DFT results

formula	functional	remark	shortest distance to an Si atom at the most stable adsorption site [Å]	elevation above the unadsorbed surface's outermost atom at the energetically lowest site [Å]	Bader charge at the preferred adsorption site [e]	adatom local spin magnetic moment, magnitude, by Hirshfeld analysis at the energetically most favorable site [μB]
a single V adatom on bare Si(100), with buckled dimers (p(2×2))	r²SCAN+rVV10	the adatom is metastable, as it's lower once it enters or rearranges the surface; it lies within the top layers, so is no ordinary adatom; functionals disagree on its spin	2.35	0.19	0.91	1.56
single Bi adatom on bare CoSi2(111), ending in a Si-Co-Si trilayer	r²SCAN+rVV10	-	2.82	1.58	0.42	0.00